Calculations on neutral antisite cadmium on the zinc sublattice (CdZn) (site 1 of 2) in MgCdZn2Te4 (#160) (32-atom cell, from the pure elements) with GGA-PBEsol yield a defect formation energy of 0.00 eV.

With PBEsol+D3(BJ), we obtain for neutral antisite gallium on the phosphorus sublattice (GaP) (site 4 of 4) in GaAl6P4As3 (#160) (42-atom cell, from the pure elements) (remark: doubtful: it includes the strain energy of another functional's geometry) a defect formation energy of 3.48 eV.